Computed values

compound	case	theory	result
product complex (PC) for the ligand exchange BBr$_3$(g) + AlI$_3$(g) → BBr$_2$I(g) + AlBrI$_2$(g)	spin-zero state	ωB97X-D3(BJ)	B–Br distance (bond broken in the reaction) 4.36 Å; Mayer bond order of the B–Br bond broken in the reaction 0.00; Al–I distance (bond broken in the reaction) 2.76 Å; Mayer bond order of the Al–I bond broken in the reaction 0.50; r(B–I) for the bond made in the reaction 2.14 Å; MBO(B–I) for the bond formed during the reaction 1.16
pre-reactive complex for gas-phase ligand exchange between WH$_3$Br$_2$ and BH$_3$ to form WH$_4$Br and BH$_2$Br	calculated as a doublet	ωB97X-D3(BJ)	r(B–Br) for the bond made in the reaction 3.77 Å; MBO(B–Br) for the bond formed during the reaction 0.00